DFT results

amorphous mixed oxide of indium, gallium and zinc in the atomic proportions 1:2:1, In atom (bonded to 6 O; 2.74 Å from the defect) at interstitial H (charge -1; as a hydroxyl; nearest metals In at 2.5 Å, Zn at 2.6 Å, In at 2.7 Å, In at 2.7 Å and Zn at 2.8 Å) | HSE06 on r2SCAN geometries (remark: such values missed their lab check, which had only other elements; a learned potential made the glass; it may ionize in a larger cell; metals trap two of the electrons, and in HSE06 such forms are almost never as stable as charge +1; includes a lasting rearrangement of the glass) | C_Q(¹¹⁵In): 97 MHz
a-InGaO (In:Ga = 1:5), metal atom (of those within 4 Å) whose 1s level changes most at an O vacancy (charge +2) | r2SCAN ΔSCF (remark: not checked against measurements; a learned potential made the glass; without the cell's charged background, about 0.2 eV higher per unit of positive charge; some sites aren't minima in HSE06; most sites include a lasting rearrangement of the glass) | average In 3d chemical shift at 6 indium sites from the mean indium binding energy in the defect-free film: 0.41 eV | min. ΔBE(In 3d) (6 In sites, vs. mean In BE of the defect-free film): 0.10 eV | In 3d BE shift vs. the defect-free film's In mean (highest of 6 sites occupied by In): 0.64 eV